crystal; space group; case; functional; remark; result; experiment
molybdenum monoarsenide; #194; -; PBE; -; density of states within about 0.2 eV of the Fermi level 0.504 states/eV per atom; -
cupric oxide; -; 2D form; revPBE; -; density of states within about 0.2 eV of the Fermi level 0.439 states/eV per atom; -
ordered Sn0.75Si0.25; #156; -0.75% uniaxial strain along [0001]; PBE; -; "density of states within about 0.2 eV of the Fermi level 0.087 states/eV per atom; energy relative to the unstrained cell 0.499 meV/atom; uniaxial stress, positive in tension -0.685 GPa"; -
TiBiRu2O6; R3; -; revPBE; -; density of states within about 0.2 eV of the Fermi level 0.706 states/eV per atom; -
Be2Si; Fm-3m; -; LDA; -; density of states within about 0.2 eV of the Fermi level 0.135 states/eV per atom; -
HfMoS4; #187; -; TPSS; doubtful; density of states within about 0.2 eV of the Fermi level 0.140 states/eV per atom; -
WZr2TiSi4; #6; -; rVV10; -; density of states within about 0.2 eV of the Fermi level 0.577 states/eV per atom; -
Ga3AsSb2; #156; +1.2% uniaxial strain along [1-100]; PBEsol; -; "density of states within about 0.2 eV of the Fermi level 0.034 states/eV per atom; energy relative to the unstrained cell 0.907 meV/atom; uniaxial stress, positive in tension 0.980 GPa"; -
AuCuSn2; P-3m1; +3.6% uniaxial strain along [0001], other dimensions held; r2SCAN+D3(BJ); -; "density of states within about 0.2 eV of the Fermi level 0.320 states/eV per atom; mean Fermi velocity 11.80 10⁵ m/s"; -
PbHf3C2Ge2; #35; -; PBE; -; density of states within about 0.2 eV of the Fermi level 0.603 states/eV per atom; -
TaTi3Si3Ge; Pmm2; +2.4% biaxial strain in the (001) plane; r2SCAN; -; density of states within about 0.2 eV of the Fermi level 0.538 states/eV per atom; -
Li3SeS2; #123; at 10 GPa; PW91; -; density of states within about 0.2 eV of the Fermi level 0.260 states/eV per atom; -
titanium nitride; #225; on the lattice of InN; RPBE; -; "density of states within about 0.2 eV of the Fermi level 0.722 states/eV per atom; mean Fermi velocity 4.615 10⁵ m/s; shear modulus (Hill average) 33.17 GPa; Young's modulus (Hill average) 78.92 GPa; elastic constant C11 43.59 GPa; elastic constant C12 41.76 GPa"; "unstrained TiN (NaCl type, Fm-3m): Young's modulus 390 GPa; unstrained TiN (cubic, Fm-3m): shear modulus 192 GPa"
NbW2CN2; #8; +0.75% biaxial strain in the (001) plane; PBE; -; density of states within about 0.2 eV of the Fermi level 0.307 states/eV per atom; -
WTi; P21/m; on the lattice of WMo; r2SCAN; -; "density of states within about 0.2 eV of the Fermi level 1.066 states/eV per atom; mean Fermi velocity 3.630 10⁵ m/s"; -
TaNbAsP; Imm2; -; PBEsol; doubtful: the k-mesh, or the interpolation on it, may be too coarse; "density of states within about 0.2 eV of the Fermi level 0.162 states/eV per atom; mean Fermi velocity 3.272 10⁵ m/s"; -
Ni4AlAs3; #187; -1% uniaxial strain along [0001]; PBE; -; density of states within about 0.2 eV of the Fermi level 0.547 states/eV per atom; -
TiNbO4; #65; -; SCAN; -; density of states within about 0.2 eV of the Fermi level 0.535 states/eV per atom; -
Mn2Te3; #167; +1.6% biaxial strain in the (0001) plane; PBEsol; -; "density of states within about 0.2 eV of the Fermi level 0.734 states/eV per atom; largest spin moment on one atom 2.903 μB; energy relative to the unstrained cell 2.455 meV/atom; mean in-plane stress, positive in tension 1.139 GPa"; -
ScGaAl2P4; #123; +1% biaxial strain in the (001) plane; MS2; -; density of states within about 0.2 eV of the Fermi level 0.265 states/eV per atom; -
TaMoS4; P-6m2; +1% biaxial strain in the (0001) plane; PBE+D3(BJ); -; "density of states within about 0.2 eV of the Fermi level 0.394 states/eV per atom; energy relative to the unstrained cell 2.784 meV/atom; mean in-plane stress, positive in tension 2.638 GPa"; -
Hf5Nb3; #6; -; PBEsol; -; density of states within about 0.2 eV of the Fermi level 1.131 states/eV per atom; -
VReIrPt; #25; -3% biaxial strain in the (001) plane; PBE; -; "density of states within about 0.2 eV of the Fermi level 0.578 states/eV per atom; mean Fermi velocity 4.360 10⁵ m/s; energy relative to the unstrained cell 57.78 meV/atom; mean in-plane stress, positive in tension -22.28 GPa"; -
hcp cadmium; -; -; PW91; -; "density of states within about 0.2 eV of the Fermi level 0.241 states/eV per atom; mean Fermi velocity 13.55 10⁵ m/s"; -
Zr2CS2; #139; on the lattice of Ti2CS2; PBE+D3(BJ); doubtful; density of states within about 0.2 eV of the Fermi level 0.100 states/eV per atom; -
NiCuAl2; #123; +1% uniaxial strain along [001]; r2SCAN; -; "density of states within about 0.2 eV of the Fermi level 0.210 states/eV per atom; mean Fermi velocity 9.560 10⁵ m/s; energy relative to the unstrained cell 0.326 meV/atom; uniaxial stress, positive in tension 0.802 GPa"; -
W3Re; R-3m; -; revPBE; -; "density of states within about 0.2 eV of the Fermi level 0.705 states/eV per atom; mean Fermi velocity 6.526 10⁵ m/s"; -
lithium monosilicide; #71; -; PBE; -; "density of states within about 0.2 eV of the Fermi level 0.183 states/eV per atom; mean Fermi velocity 6.176 10⁵ m/s"; -
ZrTi3Si2Ge2; Pmm2; -; PBE; -; density of states within about 0.2 eV of the Fermi level 0.477 states/eV per atom; -
CoNiGeSi; #11; -; PBE; -; density of states within about 0.2 eV of the Fermi level 0.360 states/eV per atom; -
NiTi2; #225; -; TPSS; -; density of states within about 0.2 eV of the Fermi level 1.808 states/eV per atom; -
LaPd2P2; #139; +3.6% biaxial strain in the (001) plane, other dimensions held; r2SCAN; -; "density of states within about 0.2 eV of the Fermi level 0.312 states/eV per atom; energy relative to the unstrained cell 35.76 meV/atom; mean in-plane stress, positive in tension 8.334 GPa"; -